Simulation summary

| formula | system | theory | valence band maximum below the vacuum level [eV] |
|---|---|---|---|
| SiGe3C4 | sheet | revTPSS | 4.9 |